Simulation summary

Q: What does r2SCAN meta-GGA give for CuPt₄La₂P₃ (P4̄m2)?
A: The number of electrons in occupied 5d states per La atom is 2.2, the band center ε_5d − EF of occupied La states is -3.20 eV, the number of electrons in occupied 4f states per La atom is 0.2, the band center ε_4f − EF of occupied La states is -2.39 eV, the number of electrons in occupied 5d states per Pt atom is 8.9 and the band center ε_5d − EF of occupied Pt states is -3.99 eV.

Q: What does r²SCAN+U give for Ni₂K₃O₄ (P2₁/m)?
A: The saturation magnetisation μ_0M_s is 0.081 T.

Q: What does r2SCAN meta-GGA give for La3Ni2Ge3 (Cmcm)?
A: The Fermi-level density of states is 0.46 per eV per atom.

Task: estimate the r2SCAN meta-GGA result for Pd₅CaGe₂ (Immm).
Answer: L* (CIELAB colour) 81, a* value -2, b* value 3 and colour coordinate C* (CIELAB) 4

Task: estimate the r²SCAN+U result for WP₃O₉ (Cc).
Answer: volume 13.3 A^3/atom

Q: What does r2SCAN meta-GGA give for ZnPd₂MgSc₄ (R3̄m)?
A: The number of electrons in occupied 3d states per Sc atom is 1.9, the band center ε_3d − EF of occupied Sc states is -1.78 eV, the number of electrons in occupied 4d states per Pd atom is 9.3, the band center ε_4d − EF of occupied Pd states is -3.54 eV, the number of electrons in occupied 3d states per Zn atom is 9.9 and the band center ε_3d − EF of occupied Zn states is -7.43 eV.

Task: estimate the r2SCAN meta-GGA result for Ti3Se (I-4).
Answer: hyperbolic window width 0.00 eV and average interband contribution to Im(ε) in the 800–2500 nm range 43

Q: What does r2SCAN meta-GGA give for GaAu₇Ag₄ (P1̄)?
A: The Vzz(Ga) is 16.8 ×10²¹ V/m², the Ga quadrupolar asymmetry parameter ηQ is 0.51, the absolute value of eQV_zz/h at the gallium nucleus is 69.3 MHz and the highest Ga NQR frequency is 36.1 MHz.